compound; space group; case; theory; result
hexagonal La₃Ga; #194; -; r2SCAN; formation energy per atom -0.35 eV/atom
tetragonal Fe₇CoN; #119; -; r2SCAN; "max. atomic moment 3.00 μB; magnetization 2.38 T; absolute value of the spin polarization at E_F 29 %; ferromagnetic stabilization energy relative to the lowest competing magnetic order 162 meV per magnetic atom"
rhombohedral Ra₃AsI₃; #161; -; r2SCAN+rVV10; computed band gap 1.81 eV
orthorhombic KAuS₂; #55; -; r2SCAN; formation energy per atom -0.69 eV/atom
Hg2O; Cmcm; -; PBEsol; cell volume per atom 19.6 Å³ per atom
orthorhombic BaSrHf₂O₆; #63; -; HSE06; computed minimum vertical gap between the valence and conduction bands 5.44 eV
lacunar spinel GaTa₄Se₈; -; -; PBE; formation energy per atom -0.75 eV/atom
monoclinic WOCl₃; #12; -; PBE; "mass per unit volume 3.60 g/cm3; energy relative to competing phases 131 meV atom⁻¹; atomization energy per atom 4.32 eV/atom"
tetragonal BaAu₂Si₂; #139; -; r2SCAN; cell volume per atom 22.1 Å³ per atom
GaAlGe2Te2; P21/m; -; r2SCAN; formation energy per atom -0.33 eV/atom
CsAuF3; I4/mcm; -; r2SCAN+rVV10; "max. atomic moment 0.28 μB; magnetization 0.00 T; ferromagnetic stabilization energy relative to the lowest competing magnetic order -12 meV per magnetic atom"
cubic Sr₂MnTiO₆; #225; double counting: following, kelvin: 600; PBEsol+DMFT at 600 K, paramagnetic; "DMFT band gap in the paramagnetic phase 2.5 eV; largest long-lived local moment along one axis in paramagnetic DMFT 2.9 μB; largest DMFT instantaneous on-site magnetic moment (z component) 3.13 μB"